DFT results

In2Te3 (Cm); HSE06; computed bandgap energy 0.70 eV; vs expt.: In2Te3 (α, F-43m): band gap = 1.2 eV (0 K)